Computed values

| crystal | case | functional | e²Qq/h of ³³S [MHz] | Voronoi spin population of the atom [electrons] |
|---|---|---|---|---|
| 4H-carborundum | complex of sulfur incorporated on the carbon sublattice and sulfur incorporated on the carbon sublattice, 4H polytype, charge +1, spin 1/2, on the hexagonal site of C and the quasi-cubic site of C, about Cs symmetry, nucleus: S with 4 Si at 2.12 to 2.29 Å, part of the defect, 2.29 Å from the atom with the most spin | PBEsol on HSE06 geometries | 4.23 | 0.019 |